Calculated properties

Formula; Symmetry; Theory; E_f [eV/atom]
Ba2SrTi3O9; P4mm; DFT (LDA); -3.55